underdense amorphous InGaZnO4 of density 5.24 g/cm³, O atom (bonded to 2 In, 1 Ga and 1 Zn; 3.99 Å from the defect) at an O vacancy holding one H (charge +1; as H on metal; the missing O was bonded to 2 Ga and 2 Zn; nearest metals Ga at 1.8 Å, Ga at 1.9 Å, Zn at 2.6 Å, Zn at 3.3 Å and Zn at 3.6 Å); LAK on r2SCAN geometries (remark: such values missed their lab check; a learned potential made the glass); ¹⁷O quadrupole coupling C_Q (eQV_zz/h): 2.87 MHz